First-principles data

## NiPt$_{2}$Co$_{3}$Fe$_{6}$ (P4mm, no. 99), copper atom occupying a cobalt lattice site (14-fold site), 16.7% Cu
r2SCAN results
DOS near E$_{F}$ (about ±0.4 eV): 0.645 states/eV per atom
degree of spin polarisation around E$_{F}$: -60.42 %
total spin moment per cell: 49.02 Bohr magnetons
largest atomic spin magnetic moment: 3.335 Bohr magnetons